Relaxed structures from a DFT study of Ni on In's site at the P core of the 90° Shockley partial in InP (F-43m)

They can include metastable forms and reference structures, such as a clean host or a free molecule. Learned potentials proposed many of the starting structures, and made any amorphous part.

The defect in the dipole's cell (In287NiP288, charge -1, net moment 2 μB), relaxed in r2SCAN:
576
Lattice="20.4103 -20.5032 0.021 22.9027 20.5032 -0.0398 0 0 16.707" pbc="T T T"
P 11.416 -10.681 0.023
In 21.089 -9.822 0.004
P 21.143 -7.261 0.004
P 28.305 -7.258 0.002
In 8.952 -6.371 0.016
In 23.554 -6.393 0.004
In 30.701 -6.408 0.028
P 37.676 -3.915 0.01
P 8.851 -3.815 0.015
P 23.712 -3.833 0
P 30.777 -3.848 0.017
In 3.96 -2.981 0.006
In 18.937 -2.985 -0.002
In 26.124 -2.948 0.004
P 19.374 -0.451 -0.009
In 1.098 0.426 0.003
In 8.182 0.405 0.035
P 36.86 2.938 0.002
P 22.075 2.991 -0.011
In 17.378 3.903 -0.005
In 24.495 3.863 -0.012
P 31.889 6.317 0.047
P 17.44 6.447 0.004
P 24.602 6.42 -0.007
In 34.3 7.232 0.002
In 19.832 7.285 -0.005
In 27.026 7.261 0
P 12.645 9.794 -0.013
P 19.839 9.836 0.003
P 27.054 9.824 -0.007
In 15.037 10.637 0.033
In 22.235 10.695 -0.01
In 29.477 10.674 0.009
P 29.441 13.24 -0.015
P 22.179 13.253 -0.015
In 17.38 14.041 0.001
In 24.584 14.104 -0.021
In 19.623 17.498 -0.027
P 3.525 -0.442 0.066
P 14.997 13.184 0.091
In 14.551 0.593 0.196
In 31.898 3.717 0.166
In 33.154 -2.986 0.308
P 33.781 -0.499 1.013
In 12.058 0.594 1.462
P 35.917 -0.598 1.749
P 12.755 -3.721 1.928
In 12.673 -6.302 2.03
P 30.345 -0.438 2.044
In 25.412 0.441 1.992
In 40.831 0.446 2.042
P 11.425 3.038 2.012
In 6.752 3.896 2.031
In 13.787 3.943 2.047
In 9.063 7.284 2.029
In 23.217 17.512 2.05
P 22.829 20.058 2.047
P 17.616 -17.507 2.089
In 20.026 -16.649 2.095
P 19.91 -14.093 2.093
P 27.08 -14.059 2.066
In 15.005 -13.294 2.098
In 22.317 -13.238 2.091
P 15.029 -10.705 2.093
P 22.29 -10.679 2.088
P 29.447 -10.677 2.077
In 31.856 -9.89 2.088
In 10.215 -9.773 2.116
In 17.455 -9.833 2.095
In 24.69 -9.809 2.089
P 31.84 -7.354 2.093
P 17.517 -7.263 2.099
P 24.738 -7.253 2.087
P 10.232 -7.183 2.102
In 19.945 -6.405 2.093
In 27.141 -6.392 2.087
P 5.22 -3.819 2.106
P 20.106 -3.844 2.097
P 27.277 -3.834 2.079
In 36.47 -3.107 2.099
In 22.534 -2.965 2.081
In 7.644 -2.917 2.141
In 15.284 -2.929 2.059
In 29.671 -2.934 2.105
P 15.912 -0.441 2.118
P 22.963 -0.426 2.058
In 4.777 0.429 2.131
In 18.287 0.426 2.107
P 4.388 2.977 2.071
P 18.509 2.984 2.083
P 25.714 2.992 2.061
In 35.434 3.644 2.073
In 28.177 3.815 2.069
In 20.903 3.854 2.083
P 35.49 6.269 2.067
P 21.005 6.413 2.085
P 28.247 6.387 2.08
P 13.839 6.477 2.081
In 30.69 7.214 2.133
In 16.243 7.269 2.093
In 23.408 7.28 2.084
P 16.24 9.814 2.116
P 23.436 9.84 2.082
P 30.709 9.804 2.096
In 18.631 10.667 2.093
In 25.848 10.696 2.081
P 18.579 13.219 2.094
P 25.81 13.259 2.071
In 20.964 14.089 2.076
In 28.228 14.122 2.076
P 20.83 16.644 2.059
In 34.213 -6.51 2.219
P 33.005 2.599 2.227
P 7.233 -0.378 2.253
P 34.133 -3.978 2.404
Ni 32.462 0.314 2.692
P 12.322 -0.419 3.855
In 28.918 0.415 3.979
In 37.047 0.423 3.974
In 11.646 -2.886 4.088
P 26.503 -0.434 4.112
P 39.544 -0.433 4.057
P 14.924 2.974 4.12
P 36.826 2.968 4.131
P 7.873 3.105 4.142
In 39.263 3.83 4.125
In 10.265 3.939 4.111
P 10.255 6.481 4.119
P 24.432 16.649 4.142
In 19.62 17.533 4.131
P 21.223 -17.519 4.181
In 23.623 -16.66 4.183
P 16.269 -14.11 4.179
P 23.505 -14.105 4.179
In 18.688 -13.251 4.178
In 25.9 -13.247 4.172
P 11.419 -10.699 4.192
P 18.676 -10.689 4.177
P 25.856 -10.694 4.174
In 28.253 -9.861 4.169
In 13.829 -9.779 4.17
In 21.09 -9.83 4.176
P 21.146 -7.271 4.174
P 28.257 -7.32 4.175
P 13.861 -7.191 4.151
In 30.667 -6.564 4.186
In 16.311 -6.368 4.182
In 23.552 -6.397 4.17
In 9.03 -6.242 4.193
P 30.656 -4.047 4.161
P 37.684 -3.891 4.19
P 16.436 -3.803 4.19
P 23.703 -3.842 4.165
P 9.065 -3.634 4.199
In 3.934 -2.992 4.184
In 18.906 -2.965 4.178
In 26.112 -2.973 4.153
P 3.531 -0.449 4.175
P 19.372 -0.433 4.234
In 1.124 0.432 4.152
In 14.72 0.401 4.194
In 21.807 0.436 4.176
P 29.356 2.944 4.18
P 22.091 2.989 4.165
In 17.313 3.833 4.163
In 24.512 3.854 4.152
P 31.891 6.272 4.22
P 17.407 6.393 4.18
P 24.618 6.419 4.164
In 34.298 7.209 4.153
In 12.652 7.293 4.168
In 19.803 7.252 4.172
In 27.041 7.275 4.163
P 12.638 9.832 4.174
P 19.825 9.808 4.177
P 27.081 9.847 4.164
In 15.044 10.629 4.21
In 22.221 10.678 4.17
In 29.507 10.721 4.172
P 22.17 13.236 4.164
P 29.51 13.306 4.158
In 17.381 14.058 4.183
In 24.573 14.093 4.157
In 31.879 3.649 4.262
P 15.014 13.168 4.26
In 8.356 0.586 4.382
In 32.917 -3.02 4.47
P 32.226 -0.519 4.96
In 10.845 0.587 5.651
P 30.2 -0.625 5.934
P 36.126 -0.501 6.139
In 40.801 0.432 6.146
In 29.599 -3.108 6.233
In 25.398 0.455 6.226
P 11.431 3.037 6.175
In 20.894 3.841 6.248
In 28.139 3.847 6.236
In 13.821 3.859 6.223
P 13.833 6.416 6.239
P 35.551 6.392 6.25
In 9.064 7.28 6.22
P 25.8 13.241 6.243
In 20.963 14.097 6.248
In 28.217 14.1 6.239
P 20.822 16.656 6.222
In 23.212 17.523 6.226
P 22.837 20.073 6.194
P 17.589 -17.517 6.257
In 20.007 -16.664 6.265
P 19.898 -14.105 6.269
P 27.08 -14.065 6.274
In 22.307 -13.251 6.268
In 15.062 -13.23 6.267
P 15.051 -10.66 6.256
P 22.277 -10.692 6.267
P 29.448 -10.677 6.26
In 31.852 -9.868 6.288
In 10.217 -9.779 6.276
In 17.477 -9.816 6.263
In 24.676 -9.826 6.259
P 17.533 -7.255 6.256
P 24.711 -7.272 6.263
P 31.841 -7.33 6.298
P 10.232 -7.188 6.277
In 19.958 -6.402 6.26
In 27.114 -6.439 6.263
In 12.671 -6.305 6.262
P 27.203 -3.888 6.258
P 5.199 -3.849 6.263
P 20.116 -3.846 6.254
P 12.743 -3.719 6.269
In 22.542 -2.972 6.254
In 36.495 -3.045 6.272
In 7.611 -2.924 6.264
In 15.252 -2.913 6.3
P 6.988 -0.435 6.316
P 22.98 -0.436 6.256
In 4.618 0.423 6.298
In 18.13 0.432 6.308
P 4.378 2.982 6.258
P 18.486 2.98 6.256
P 25.696 3.003 6.251
In 35.625 3.825 6.27
In 6.753 3.887 6.258
P 21 6.403 6.258
P 28.238 6.409 6.259
In 30.682 7.225 6.278
In 16.227 7.252 6.27
In 23.406 7.266 6.251
P 16.236 9.802 6.295
P 23.432 9.827 6.256
P 30.707 9.811 6.26
In 18.629 10.654 6.264
In 25.845 10.68 6.251
P 18.583 13.206 6.262
In 34.224 -6.497 6.359
P 15.666 -0.376 6.417
P 33.215 2.916 6.421
P 34.168 -3.954 6.463
In 33.807 0.417 6.754
P 10.573 -0.437 8.03
In 29.158 0.427 8.167
In 37.345 0.407 8.172
In 25.891 -13.201 8.347
P 25.871 -10.652 8.35
In 28.275 -9.816 8.346
P 13.896 -7.231 8.328
In 16.337 -6.395 8.349
P 16.491 -3.841 8.345
P 23.703 -3.835 8.348
In 18.938 -2.984 8.349
In 26.113 -2.955 8.338
In 11.271 -2.906 8.26
P 19.378 -0.45 8.343
P 39.735 -0.452 8.284
P 26.66 -0.43 8.258
In 21.787 0.44 8.324
P 36.874 2.94 8.345
P 7.931 2.981 8.323
P 22.077 2.991 8.342
P 29.396 2.973 8.308
P 15.003 3.108 8.335
In 10.291 3.894 8.275
In 17.379 3.904 8.349
In 24.496 3.862 8.337
In 39.284 3.851 8.324
P 10.252 6.442 8.301
P 24.604 6.419 8.346
In 34.307 7.244 8.341
In 12.653 7.253 8.326
In 19.832 7.285 8.349
In 27.027 7.262 8.349
P 12.644 9.794 8.339
P 27.055 9.824 8.346
In 22.235 10.694 8.344
P 29.443 13.236 8.335
P 22.177 13.253 8.338
In 17.383 14.03 8.349
In 24.583 14.104 8.332
P 24.448 16.661 8.315
In 19.628 17.496 8.322
P 21.211 -17.522 8.356
In 23.608 -16.66 8.361
P 16.277 -14.091 8.361
P 23.507 -14.1 8.357
In 18.696 -13.239 8.36
P 11.418 -10.673 8.374
P 18.675 -10.676 8.358
In 13.842 -9.803 8.351
In 21.09 -9.822 8.356
P 21.14 -7.261 8.356
P 28.302 -7.263 8.355
In 8.952 -6.372 8.367
In 23.55 -6.395 8.353
In 30.701 -6.425 8.377
P 30.779 -3.863 8.364
P 37.683 -3.928 8.35
P 8.851 -3.815 8.367
In 3.958 -2.982 8.36
P 3.525 -0.443 8.42
In 1.097 0.425 8.357
In 8.182 0.405 8.389
P 31.886 6.35 8.386
P 17.44 6.449 8.358
P 19.838 9.837 8.356
In 15.035 10.64 8.382
In 29.48 10.669 8.351
P 14.994 13.188 8.433
In 31.874 3.767 8.45
In 33.181 -3.081 8.639
In 14.553 0.594 8.55
P 33.92 -0.612 9.235
In 12.059 0.594 9.816
P 35.988 -0.627 10.094
P 12.757 -3.719 10.281
In 25.405 0.445 10.341
P 17.618 -17.507 10.443
In 20.029 -16.65 10.449
P 19.909 -14.095 10.446
P 27.079 -14.061 10.42
In 22.316 -13.241 10.445
P 15.036 -10.688 10.447
P 22.285 -10.684 10.442
P 29.445 -10.679 10.431
In 31.855 -9.895 10.442
In 17.463 -9.825 10.448
In 24.684 -9.819 10.442
P 31.841 -7.359 10.448
P 24.722 -7.264 10.44
In 19.947 -6.403 10.446
In 27.122 -6.417 10.439
In 12.675 -6.298 10.383
P 27.231 -3.86 10.43
In 22.532 -2.965 10.432
In 15.287 -2.927 10.412
P 30.052 -0.493 10.358
P 22.96 -0.426 10.411
In 40.833 0.446 10.398
P 4.387 2.976 10.424
P 11.425 3.038 10.366
P 18.51 2.985 10.436
P 25.715 2.994 10.415
In 35.537 3.715 10.432
In 28.173 3.819 10.423
In 6.751 3.895 10.385
In 13.787 3.943 10.4
In 20.905 3.854 10.437
P 35.506 6.316 10.422
P 21.007 6.413 10.439
P 28.246 6.389 10.433
P 13.838 6.478 10.435
In 9.062 7.282 10.383
In 16.242 7.272 10.446
In 23.41 7.278 10.437
P 23.437 9.839 10.435
P 30.708 9.816 10.446
In 18.63 10.666 10.447
In 25.85 10.695 10.434
P 18.577 13.218 10.448
P 25.81 13.258 10.425
In 20.963 14.088 10.43
In 28.229 14.119 10.428
P 20.828 16.644 10.413
In 23.216 17.51 10.404
P 22.831 20.057 10.402
In 15.026 -13.269 10.451
In 10.217 -9.767 10.467
P 17.519 -7.257 10.453
P 10.233 -7.179 10.455
P 5.22 -3.822 10.459
P 20.105 -3.842 10.45
In 36.504 -3.138 10.454
In 29.629 -3.033 10.45
In 7.643 -2.918 10.494
P 15.917 -0.44 10.472
In 4.775 0.428 10.485
In 18.294 0.426 10.461
In 30.682 7.232 10.479
P 16.237 9.818 10.468
In 34.221 -6.533 10.577
P 7.231 -0.378 10.606
P 33.031 2.882 10.6
P 34.158 -3.999 10.764
In 32.359 0.409 11.004
P 12.324 -0.419 12.209
In 11.647 -2.885 12.441
P 39.545 -0.437 12.414
In 28.844 0.428 12.401
In 37.056 0.422 12.357
P 21.222 -17.52 12.536
In 23.623 -16.662 12.538
P 16.272 -14.107 12.534
P 23.503 -14.107 12.533
In 25.898 -13.25 12.526
In 18.692 -13.249 12.533
P 11.421 -10.682 12.548
P 18.676 -10.688 12.531
P 25.853 -10.698 12.528
In 28.25 -9.867 12.524
In 13.834 -9.769 12.526
In 21.089 -9.831 12.53
P 21.142 -7.272 12.529
P 28.248 -7.327 12.529
P 13.863 -7.183 12.505
In 30.66 -6.583 12.543
In 16.314 -6.364 12.537
In 23.547 -6.4 12.526
In 9.031 -6.241 12.547
P 30.643 -4.062 12.524
P 16.439 -3.8 12.544
P 23.691 -3.844 12.521
In 3.934 -2.994 12.538
In 18.909 -2.963 12.534
In 26.099 -2.982 12.517
P 3.53 -0.45 12.53
P 26.456 -0.437 12.486
In 1.122 0.431 12.509
In 14.722 0.401 12.547
In 21.815 0.435 12.536
P 29.361 2.949 12.537
P 14.924 2.975 12.473
P 22.094 2.989 12.52
P 36.842 2.968 12.503
P 7.873 3.104 12.495
In 17.313 3.834 12.515
In 39.279 3.834 12.485
In 10.264 3.939 12.464
In 24.515 3.852 12.511
P 17.406 6.394 12.532
P 24.62 6.417 12.519
P 10.254 6.481 12.473
In 34.309 7.231 12.519
In 12.651 7.292 12.523
In 19.803 7.252 12.526
In 27.043 7.273 12.522
P 12.637 9.831 12.53
P 19.824 9.809 12.531
P 27.082 9.845 12.518
In 22.221 10.678 12.524
In 29.507 10.722 12.53
P 22.169 13.236 12.518
P 29.51 13.307 12.512
In 17.384 14.05 12.543
In 24.573 14.092 12.511
P 24.431 16.648 12.497
In 19.625 17.528 12.489
P 37.691 -3.9 12.56
P 9.066 -3.633 12.552
P 19.379 -0.432 12.59
P 31.88 6.348 12.594
In 15.044 10.626 12.568
P 15.015 13.165 12.627
In 8.357 0.585 12.735
In 31.858 3.766 12.691
In 32.93 -3.114 12.851
P 32.263 -0.628 13.486
In 10.845 0.587 14.005
P 30.188 -0.621 14.313
P 36.091 -0.502 14.503
In 40.793 0.43 14.51
P 11.43 3.037 14.529
P 17.59 -17.518 14.619
In 20.009 -16.664 14.622
P 19.897 -14.105 14.625
P 27.08 -14.065 14.628
In 22.306 -13.252 14.623
In 15.063 -13.228 14.623
P 15.052 -10.659 14.61
P 22.276 -10.692 14.622
P 29.448 -10.677 14.615
In 31.851 -9.867 14.644
In 10.217 -9.775 14.637
In 17.478 -9.816 14.618
In 24.675 -9.827 14.614
P 17.533 -7.255 14.611
P 24.709 -7.273 14.618
P 10.232 -7.185 14.633
In 19.958 -6.402 14.617
In 27.111 -6.441 14.62
In 12.672 -6.303 14.618
P 27.194 -3.889 14.618
P 5.2 -3.849 14.617
P 20.116 -3.846 14.611
P 12.744 -3.717 14.623
In 29.589 -3.113 14.599
In 22.543 -2.972 14.617
In 36.491 -3.042 14.634
In 7.611 -2.924 14.618
P 22.983 -0.436 14.623
In 25.403 0.455 14.623
P 4.379 2.982 14.612
P 18.486 2.98 14.608
P 25.699 3.003 14.611
In 20.894 3.841 14.603
In 28.145 3.841 14.612
In 35.624 3.831 14.635
In 6.753 3.887 14.611
In 13.821 3.859 14.576
P 13.833 6.416 14.593
P 21 6.403 14.611
P 28.238 6.406 14.618
P 35.551 6.397 14.609
In 9.064 7.28 14.575
In 16.228 7.25 14.624
In 23.406 7.266 14.605
P 23.433 9.827 14.608
P 30.705 9.823 14.626
In 18.629 10.655 14.621
In 25.846 10.68 14.606
P 18.584 13.207 14.624
P 25.801 13.241 14.597
In 20.964 14.097 14.603
In 28.218 14.1 14.594
P 20.823 16.656 14.583
In 23.212 17.523 14.583
P 22.832 20.073 14.551
P 31.84 -7.329 14.658
In 34.225 -6.501 14.732
In 15.253 -2.913 14.655
P 6.988 -0.435 14.669
In 4.618 0.423 14.651
In 18.13 0.432 14.661
In 30.674 7.242 14.673
P 16.237 9.799 14.652
P 15.667 -0.375 14.771
P 33.21 2.931 14.785
P 34.17 -3.959 14.869
In 33.81 0.452 15.245
P 10.573 -0.437 16.383
In 37.316 0.405 16.54
In 11.271 -2.906 16.614
P 39.713 -0.452 16.644
P 26.704 -0.431 16.636
In 29.236 0.404 16.633
In 10.292 3.894 16.629
P 21.213 -17.521 16.712
In 23.61 -16.658 16.716
P 16.273 -14.095 16.716
P 23.508 -14.098 16.711
In 18.693 -13.24 16.715
In 25.892 -13.199 16.701
P 18.674 -10.678 16.712
P 25.873 -10.649 16.704
In 13.839 -9.808 16.708
In 28.277 -9.811 16.701
P 13.895 -7.235 16.682
In 16.335 -6.398 16.704
P 16.489 -3.843 16.7
In 21.782 0.44 16.684
P 7.931 2.981 16.677
P 29.405 2.962 16.67
P 15.002 3.108 16.688
In 39.272 3.847 16.682
P 10.253 6.442 16.655
In 12.654 7.252 16.68
P 24.45 16.661 16.669
